Calculations on TaLiO₃ [No. 62] (under 12 GPa pressure) with DD-r2SCANH (remark: doubtful: the step to a band edge, which was taken from another method's bands, may not hold here) yield a calculated VBM–CBM gap of 5.2 eV. As measured, TaLiO3 (R3c) at ambient pressure has a band gap of 4.8 eV.

Calculations on Te [No. 152] (under uniaxial strain of +1.2% in the [0001] direction) with DFT-r2SCAN yield a calculated VBM–CBM gap of 0.4 eV. In the lab, unstrained Te (P3121) shows a band gap of 0.32 eV (300 K, direct).

Calculations on Hf4Ru3Zn [P4/mmm] (at 6 GPa) with DFT-HSE06 yield a calculated VBM–CBM gap of 0.0 eV.

With DFT-HSE06, we obtain for KLaZrTiO6 [F-43m] a calculated VBM–CBM gap of 3.8 eV.

With r2SCAN+D4, we obtain for Cu₂MgSiSSe₃ [No. 1] (P1 ordered phase, 50% dissimilar pairs) a calculated VBM–CBM gap of 1.3 eV.

Calculations on Ag3CuSe2 [R32] with HSEsol yield a calculated VBM–CBM gap of 0.4 eV.

With BEEF-vdW, we obtain for W₂TiCr₂N₅ [No. 156] (P3m1 ordered phase, 5% dissimilar pairs) (remark: doubtful) a calculated VBM–CBM gap of 0.0 eV.

With M06-HF, we obtain for HgPb₃SSe₃ [No. 6] (in the unit cell of Cd₃HgSSe₃) a calculated VBM–CBM gap of 5.4 eV.

Calculations on C₂H₄O₂SSe [No. 7] (under 1.5 GPa pressure) with HSE06+D3(BJ) yield a calculated VBM–CBM gap of 4.2 eV.

With r2SCAN+rVV10, we obtain for C₆H₆N₂O₂S [No. 2] a calculated VBM–CBM gap of 2.9 eV.

With DFT-HSE06, we obtain for Cu₂SrSiS₄ [No. 112] (under 4.5 GPa pressure) a calculated VBM–CBM gap of 2.1 eV. Experimentally, Cu2SrSiS4 (trigonal) at ambient pressure has a band gap of 3.04 eV.

Calculations on Ca₂Sr₂Sb₂Se [No. 139] (under 1 GPa pressure) with DFT-HSE06 yield a calculated VBM–CBM gap of 1.3 eV.

With DFT-HSE06, we obtain for NbTaPbO₆ [No. 2] (P1̄ ordered phase, 67% dissimilar pairs) a calculated VBM–CBM gap of 4.0 eV.

Calculations on Y5Ga4 [C2/m] with DFT-HSE06 yield a calculated VBM–CBM gap of 0.0 eV.

Calculations on Al₂AgS₃I [No. 8] with TASK yield a calculated VBM–CBM gap of 3.5 eV.

With DFT-HSE06, we obtain for Zn₂AuLaSi [No. 44] (under uniaxial strain of +2.4% in the [100] direction) a calculated VBM–CBM gap of 0.0 eV.